Simulation summary

Compound	Case	Functional	Remark	Result
(1̄11)-oriented monoclinic HfO₂ after surface hydroxylation (2.3 × 10¹⁴ terminal and 2.3 × 10¹⁴ bridging OH groups/cm²)	N atom (in C6H16HfN2; bonded to 2 C and Hf, and to Hf of the surface) of the adsorbed product of the step O-H* + O-Hf(NEtMe)3* → (O)2Hf(NEtMe)2* + HNEtMe (earlier: Hf(NEtMe)4 binds at O-H and loses NEtMe as HNEtMe), surface coverage 0.76 nm⁻²	r2SCAN ΔSCF on r2SCAN+rVV10 geometries	its lab check passed, but had no case like this; the product may have lower forms	core-level N 1s binding energy (from the vacuum level of the adsorbate-free surface, calibrated to one measured line) 402.52 eV
α-GaN	point defect Wᵢ, total magnetic moment 0 μB for q = +6 and 1 μB for q = +5, metastable configuration at q = +5	r2SCAN meta-GGA	the same atoms are lower as another defect; an unsure charge correction; one charge would lose its carrier to a band; other motions may carry the capture; such barriers missed their lab check, and real ones can be far lower	Marcus capture barrier (electron capture at charge +6) 1.16 eV
the reaction SiI2N(C(CH3)(NCH3))(CH3)* → Me-amd* + SiI2* on Si-terminated CoSi2(111)	Me-amd: N,N'-dimethylacetamidinate	RPBE//rev-vdW-DF2	not checked against measurements	reaction energy (each species adsorbed separately) -0.08 eV
am-InGaZnO₄ with a surface OH concentration of 6.9 per nm²	Al atom (bonded to 2 C and Cl, and to O of the surface) of intact adsorbed AlMe2Cl, surface coverage 0.86 nm⁻²	r2SCAN ΔSCF on r2SCAN+rVV10 geometries	its lab check passed, but had no case like this; one small patch, and a learned potential made the glass; the surface is metastable, as it has a lower form; its calibration, in a metal, may not carry over; a bond of the surface opens	core-level Al 2p3/2 binding energy (from the vacuum level of the adsorbate-free surface, calibrated to one measured line) 78.32 eV
TiN(001)/m-HfO₂(010)/TiN(001) (+3.7 O/nm²)	added Mg atom (bonded to 5 O at 1.96 to 2.17 Å; 3.2 Å into the monoclinic HfO2(010) from the electrode's outer plane) at Mg on Hf's site (3.2 Å into the monoclinic HfO2(010) from the electrode's outer plane) in a stack	r2SCAN ΔSCF	atoms' shifts narrowly missed their lab check; one small model of the interface; the oxide's binding energies are probably too high	core-level Mg 2p binding energy (from the Fermi level, calibrated to one measured line) 49.94 eV
amorphous In-Ga-Zn oxide (In:Ga:Zn = 3:1:2)	Zn atom (bonded to 4 O; 2.73 Å from the defect) at interstitial H (charge +1; as a hydroxyl; nearest metals Ga at 2.4 Å, In at 2.6 Å, In at 2.6 Å, Zn at 2.7 Å and In at 2.8 Å)	r2SCAN meta-GGA	not checked against measurements; a learned potential made the glass; without the cell's charged background, about 0.2 eV higher per unit of positive charge; with the core hole its sign may differ	initial-state Zn 1s binding-energy shift (relative to its element's mean in the defect-free film) 0.03 eV; initial-state Zn 1s binding-energy shift (relative to the same atom without the defect) 0.22 eV
amorphous HfAl2O5	reaction Al-O + H2O → Al-OH + H-O of one molecule with one Al-O bond, at one 1.75 Å bond picked as typical, with the attacked Al bonded to 4 O, and the leaving O to 1 Al and 2 Hf at angles of 96° and 126° to the bond	PBE0-D3(BJ) on r2SCAN+rVV10 geometries	barely checked against measurements; a learned potential made the glass; other bonds change too; probably about 0.2 eV too low, to judge by coupled cluster on molecules; the search is unsure in glasses with a metal; the attacked bond doesn't fully break	activation barrier (from the molecule's lowest state beside the bond) 0.83 eV
gas-phase reaction Hf(N(CH3)2)3Cp + SiH(NH2)3 → HfH(N(CH3)2)2Cp + Si(NH2)3(N(CH3)2)	second reactant: a molecular model of a hydride on nitride; surface modeled: silicon nitride	r2SCAN-D4//ωB97X-D3(BJ)	not checked against measurements	transition-state enthalpy at 298 K (relative to the separated reactants, singlet path, step 1 of 2) 26.1 kJ/mol
In-site Ga near the a-HfO₂/a-In₂O₃ interface	z = 3.1 Å into amorphous In₂O₃, with z = 0 at interface 1	TASK	one site in one model; shallow levels aren't counted	stable charge with the Fermi level at the VBM of amorphous In2O3 2 e; stable charge with the Fermi level at the CBM of amorphous In2O3 0.00 e
N on O's site in amorphous In-Ga-Zn oxide (In:Ga:Zn = 2:2:1)	at an O site originally bonded to Ga at 1.83 Å, Ga at 1.99 Å, In at 2.14 Å	HSE06 hybrid DFT	a learned potential made the glass; not checked against measurements, and a related check on crystals missed; a single hole may be bound too weakly; one site in one model	transition level below conduction band (+1/0) 1.28 eV; transition level below conduction band (0/-1) 0.59 eV; transition level above valence band (+1/0) 1.12 eV; transition level above valence band (0/-1) 1.81 eV
SiOCH model surface of methylated a-SiO₂ (2.8 Si-CH₃/nm², 1.4 OH/nm²)	dicarbonyl(methylcyclopentadienyl)(nitrosyl)molybdenum adsorbed, lateral cell area: 1.45 nm²	r2SCAN+rVV10	one patch of a glass that a learned potential made; the slab may have a lower form	shortest distance from the molecule's O to the surface's H 1.95 Å; shortest distance from the molecule's N to the surface's H 2.36 Å; net Bader charge of the adsorbed molecule 0.01 e
a-In₂O₃ containing one V_O	site average, E_F at the conduction-band edge, referenced to ½O₂	HSE06 (relaxed in HSE06)	a learned potential made the glass; not checked against measurements	formation energy (charge +2) 1.94 eV